DFT results

- Bi2PoSe2 [R3m], 2D slab, thickness 1 layer: optB86b-vdW (remark: doubtful) electron affinity χ 5.3 eV
- CuC4N2H4Cl2, 2D slab: GGA-PBEsol electron affinity χ 4.8 eV